O vacancy with added F near the interface of Al2O3 on Al0.25Ga0.75N(0001), 0.8 Å inside the a-Al2O3 layer, measured from interface 1 with the Ga-face (0001) of Al0.25Ga0.75N by DFT (r2SCAN) (remark: one site in one model; shallow levels aren't counted) => stable charge state across the Al0.25Ga0.75N band gap 1 e